Simulation summary

compound	symmetry	system	theory	remark	electron affinity χ [eV]
ordered W₀.₅Mo₀.₅SeTe	Cm, #8	2D sheet, thickness of 2 layers	r2SCAN+D3(BJ)	doubtful	3.90
Pb3 Se1 Sn2 Te4(100) surface	I4/mmm, #139	8.9 Å slab	BEEF-vdW	-	4.15
Al2BAs3	Imm2	(100) surface, 11.2 Å film	GGA-PBEsol	-	4.43
Ag3 Cl4 Li1(100) surface	I4̄2m, #121	5.8 Å slab	GGA-PBEsol	-	4.39
stannite Ag₂CdGeSe₄(100) surface	I4̄2m, #121	11.7 Å slab	LDA	-	5.20
KAsF6	C2/m	(010) surface, 11.5 Å film	HISS	-	2.63
NpCl3	P63/m	(0001) surface, 4.2 Å film	GGA-PBEsol	-	4.53
Cd1 Se1 Te2 Zn2(100) surface	I4̄m2, #119	8.6 Å slab	r2SCAN+D4	-	3.65
Ba1 Mg1 S2(100) surface	Pnma, #62	7.1 Å slab	EV93	-	3.02
Ir1 O4 Sc1(001) surface	P2₁/c, #14	10.5 Å slab	HSE06	doubtful	5.93
HgZn4SeTe4	R3m	(11-20) surface, 8.6 Å film	TM	-	3.71
Pt1 S2	-	neutral Pt-on-S antisite (Pt(S)) in a sheet, supercell of 36 atoms	HSE06	doubtful	4.21
ordered YOBr₀.₅I₀.₅	P4mm, #99	2D sheet, thickness of 2 layers	r2SCAN+D3(BJ)-ATM	-	2.56
ordered AlP₀.₄As₀.₆(100) surface	C2, #5	13.3 Å slab	GGA-PBEsol	-	4.39
As1 Au1 H1 La1(112̄0) surface	P3m1, #156	8.7 Å slab	r²SCAN	-	3.49
Sc2Se2Te	Immm	(100) surface, 5.9 Å film	HSEsol	-	4.30
Cd1 Cs1 Li1 O2(010) surface	P1̄, #2	22.5 Å slab	r2SCAN+D4	-	1.96
fergusonite LaNbO4	C2/c	(110) surface, 9.8 Å film	HSE06	-	0.87
ordered MgSn₀.₅Si₀.₅As₂(100) surface	I4̄, #82	12.0 Å slab	HSE06	-	3.70
Be1 Cd1 Hg1 S3(112̄0) surface	P3m1, #156	3.9 Å slab	GGA-PBEsol	-	3.86
InAl3As2Sb2	R3m	(11-20) surface, 8.5 Å film	GGA-PBEsol	-	4.17
Hg1 S1(001) surface	P4₂/mnm, #136	12.5 Å slab	HSE06	-	4.92
melilite-type Be₂Pr₂GeO₇(100) surface	-	3.8 Å slab	HSE06	not the ground state	1.62
CaRhSiN	P4/nmm	(100) surface, 3.9 Å film	HISS+SOC	-	3.23
ordered BiSbS₀.₅Te₂.₅	P2/m, #10	2D sheet, thickness of 2 layers	r2SCAN+D3(BJ)	-	4.43
Ca2 O3 Zn1(100) surface	Immm, #71	9.7 Å slab	r2SCAN+D3(BJ)-ATM	-	2.00
M'-YbTaO₄(010) surface	-	10.7 Å slab	GGA-PBEsol	4f levels left out	3.69
CaSnO3	Pnma	(100) surface, 11.4 Å film	N12	-	4.28
Al1 C1 N1 Si1(112̄0) surface	P3m1, #156	6.2 Å slab	MVS	-	2.69
ordered Hg₀.₂Zn₀.₈S₀.₆Se₀.₄(100) surface	Imm2, #44	7.9 Å slab	r²SCAN	-	4.08
S2 Se4 Sn3	C2/m, #12	2D sheet, 1L	rev-vdW-DF2	-	5.46
As2 Co1 O6(112̄0) surface	P3̄1m, #162	7.2 Å slab	r²SCAN	not the ground state	5.56